{"compound": "WAsBr", "space_group": "#187", "method": "MS2", "remark": "doubtful: it includes the strain energy of another functional's geometry", "total energy with respect to the P63mc-ordered phase [meV per atom]": 159.9}